Calculated properties

When orthorhombic HfSi<sub>2</sub>C<sub>3</sub> (Imm2) is calculated with HLE16, the electron band mass is 0.40 m_e.
When trigonal InGaGe<sub>2</sub>Te<sub>6</sub> (P312) is calculated with HISS, the calculated band-gap energy is 0.91 eV.
We ran r2SCAN+rVV10 on monoclinic MnCoNiSe<sub>3</sub> (P2<sub>1</sub>/m) (remark: doubtful) and found that its magnetic moment per atom is 0.74 μ_B/atom.
We ran r²SCAN on Mn<sub>Sc</sub> in hexagonal scandium monotelluride (P6<sub>3</sub>/mmc) (1 in 16) and found that its substitution energy E<sub>sub</sub> is 1.70 eV.